DFT results

r²SCAN+rVV10 predicts that the reaction H* + H* → H2(g) (recombinative desorption) at the two atoms of one dimer (Si-H and Si-H) on H:Si0.5Ge0.5(001)-2×1 (2.46 nm² slab cell) (remark: this method missed its lab check on barriers; one random arrangement of the alloy) has a ΔE‡ of 2.66 eV and a reverse reaction barrier relative to the adsorbed product state of 0.54 eV.
r²SCAN+rVV10 predicts that the ligand transfer O* + Hacac → O-H* + acac*, which hands acac to a top Y atom (originally bonded to 5 O) on bare bixbyite-type Y2O3(111) (lateral cell area of 1.94 nm²) (remark: not checked against measurements; a lower path may exist) has an activation barrier relative to the adsorbed state of 0.16 eV, an energy of the TS referenced to the separated reactants of -1.50 eV and an activation barrier in the reverse direction of 1.08 eV.